{"formula": "YWP3", "sg": "Cmcm, no. 63", "xc": "SevenNet-l3i5 (machine-learned potential)", "remark": "doubtful: it relaxed to a cell whose proportions differ from the given one's by over 8%", "shear modulus (Hill average) [GPa]": 19.55, "Young's modulus (Hill average) [GPa]": 54.18, "Poisson's ratio (Hill average)": 0.386, "longitudinal speed of sound in a polycrystal [km/s]": 4.808, "transverse speed of sound in a polycrystal [km/s]": 2.071, "elastic Debye temperature [K]": 233.2}
{"formula": "CuInGe2O6", "sg": "R3, no. 146", "xc": "MACE-MPA-0 (machine-learned potential)", "shear modulus (Hill average) [GPa]": 56.64, "Young's modulus (Hill average) [GPa]": 149.0, "elastic constant C11 [GPa]": 285.5, "elastic constant C12 [GPa]": 129.0, "elastic constant C13 [GPa]": 71.94, "elastic constant C33 [GPa]": 162.8}
{"formula": "stannic sulfide", "sg": "P4_2/nmc, no. 137", "xc": "r2SCAN+D3(BJ)", "shear modulus (Hill average) [GPa]": 14.61, "Young's modulus (Hill average) [GPa]": 37.43, "elastic constant C11 [GPa]": 106.0, "elastic constant C12 [GPa]": 3.53, "elastic constant C13 [GPa]": 16.21}
{"formula": "delta-TaNi3", "xc": "EAM (force field)", "shear modulus (Hill average) [GPa]": 80.87, "Young's modulus (Hill average) [GPa]": 214.3, "Poisson's ratio (Hill average)": 0.325, "longitudinal speed of sound in a polycrystal [km/s]": 5.011, "transverse speed of sound in a polycrystal [km/s]": 2.551, "elastic Debye temperature [K]": 372.5}
{"formula": "SrPbHgO2Cl2", "sg": "Cm, no. 8", "case": "at the lattice parameters of BaPbHgO2Cl2", "xc": "DFT-PBEsol", "shear modulus (Hill average) [GPa]": 9.03, "Young's modulus (Hill average) [GPa]": 24.35, "Poisson's ratio (Hill average)": 0.348, "longitudinal speed of sound in a polycrystal [km/s]": 2.493, "transverse speed of sound in a polycrystal [km/s]": 1.204}
{"formula": "CdCu3O4", "sg": "Pm-3n, no. 223", "xc": "SevenNet-l3i5 (machine-learned potential)", "shear modulus (Hill average) [GPa]": 43.92, "Young's modulus (Hill average) [GPa]": 120.8, "elastic constant C11 [GPa]": 245.5, "elastic constant C12 [GPa]": 119.3, "elastic constant C44 [GPa]": 34.34, "Poisson's ratio (Hill average)": 0.375}
{"formula": "Mg2AlVO6", "sg": "R3, no. 146", "xc": "SevenNet-l3i5 (machine-learned potential)", "shear modulus (Hill average) [GPa]": 71.34, "Young's modulus (Hill average) [GPa]": 185.3, "elastic constant C11 [GPa]": 283.1, "elastic constant C12 [GPa]": 124.4, "elastic constant C13 [GPa]": 83.61, "elastic constant C33 [GPa]": 244.5}
{"formula": "Cu2HgSiSe4", "sg": "I-42m, no. 121", "xc": "vdW-DF2", "shear modulus (Hill average) [GPa]": 18.51, "Young's modulus (Hill average) [GPa]": 48.81, "elastic constant C11 [GPa]": 61.63, "elastic constant C12 [GPa]": 36.21, "elastic constant C13 [GPa]": 38.03, "elastic constant C33 [GPa]": 55.44}
{"formula": "Zr2MnIr2CuAl2", "sg": "Fmm2", "xc": "PET-OMat-S (machine-learned potential)", "shear modulus (Hill average) [GPa]": 64.54, "Young's modulus (Hill average) [GPa]": 170.9, "highest zone-centre vibration of the computed cell [cm⁻¹]": 323.8, "energy relative to the P-4m2 order with 100% unlike pairs [meV/atom]": 43.33, "Poisson's ratio (Hill average)": 0.324, "longitudinal speed of sound in a polycrystal [km/s]": 4.982}
{"formula": "Mg2ScN", "sg": "R-3m, no. 166", "xc": "DFT-PBEsol", "shear modulus (Hill average) [GPa]": 26.38, "Young's modulus (Hill average) [GPa]": 69.30, "elastic constant C11 [GPa]": 156.2, "elastic constant C12 [GPa]": 42.45, "elastic constant C13 [GPa]": 23.58, "elastic constant C33 [GPa]": 90.57}
{"formula": "PbGeTeO6", "sg": "P-6c2", "xc": "MACE-MPA-0 (machine-learned potential)", "shear modulus (Hill average) [GPa]": 39.62, "Young's modulus (Hill average) [GPa]": 104.1, "elastic constant C11 [GPa]": 196.5, "elastic constant C12 [GPa]": 95.94, "elastic constant C13 [GPa]": 43.21, "elastic constant C33 [GPa]": 123.7}
{"formula": "Ba2ZnAsSb", "sg": "Cmc2_1, no. 36", "xc": "PET-OMAD-S (machine-learned potential)", "shear modulus (Hill average) [GPa]": 18.49, "Young's modulus (Hill average) [GPa]": 46.37, "Poisson's ratio (Hill average)": 0.254, "longitudinal speed of sound in a polycrystal [km/s]": 3.236, "transverse speed of sound in a polycrystal [km/s]": 1.858, "elastic Debye temperature [K]": 191.0}
{"formula": "Co4CuPt3", "sg": "Cm", "xc": "MACE-MPA-0 (machine-learned potential)", "shear modulus (Hill average) [GPa]": 71.06, "Young's modulus (Hill average) [GPa]": 191.5, "Poisson's ratio (Hill average)": 0.347, "longitudinal speed of sound in a polycrystal [km/s]": 4.655, "transverse speed of sound in a polycrystal [km/s]": 2.252, "elastic Debye temperature [K]": 319.6}
{"formula": "Li2ScGaSe2Te2", "sg": "P1, no. 1", "xc": "PET-OMAD-S (machine-learned potential)", "shear modulus (Hill average) [GPa]": 11.72, "Young's modulus (Hill average) [GPa]": 31.20, "Poisson's ratio (Hill average)": 0.331, "longitudinal speed of sound in a polycrystal [km/s]": 3.293, "transverse speed of sound in a polycrystal [km/s]": 1.655, "elastic Debye temperature [K]": 185.9}
{"formula": "GeBi2Se2Te2", "sg": "R-3m, no. 166", "xc": "DFT (LDA)", "shear modulus (Hill average) [GPa]": 21.44, "Young's modulus (Hill average) [GPa]": 56.83, "elastic constant C11 [GPa]": 79.43, "elastic constant C12 [GPa]": 32.45, "elastic constant C13 [GPa]": 47.74, "elastic constant C33 [GPa]": 73.56}
{"formula": "ZrV6Mn2", "sg": "C2/m, no. 12", "xc": "PET-OMat-S (machine-learned potential)", "shear modulus (Hill average) [GPa]": 48.26, "Young's modulus (Hill average) [GPa]": 132.6, "Poisson's ratio (Hill average)": 0.373, "longitudinal speed of sound in a polycrystal [km/s]": 5.917, "transverse speed of sound in a polycrystal [km/s]": 2.660, "elastic Debye temperature [K]": 373.2}